Simulation summary

Q: What does PBEsol give for the band of the O-H stretch of OH bonded to Si (one mode per cell) at the reacting site after the step O-SiMe3* + SiH2Cl2 → O-SiH2Cl* + SiMe3Cl (earlier: SiMe3(NMe2) binds at O-H and loses NMe2 as HNMe2) on low-cristobalite SiO2(101) (single-silanol coverage: 4.9 nm⁻²) (1.6 nm² cell) (remark: not checked against measurements; the product may have lower forms)?
A: The integrated IR absorption intensity per cell, polarised along the surface normal is 27 km/mol.

Task: estimate the rev-vdW-DF2 result for the band of the bend of OH bonded to Si (mixed with the Si-O stretch of OH bonded to Si; motion of the slab's own bonds; one mode per cell) at the reacting site after the step O-H* + HfCl4 → O-HfCl3* + HCl on Si(100)-(2×1), with one OH and one H on each dimer, and every OH on the same side of the row (1.2 nm² cell) (remark: not checked against measurements; the product may have lower forms).
Answer: integrated IR absorption intensity per cell, polarised along the surface normal 4.0 km/mol